DFT results

trigonal YGeTaO6 (space group P-31m) | rSCAN (remark: doubtful: it includes the strain energy of another functional's geometry) | ΔE relative to the P-31c configuration: 17.82 meV/atom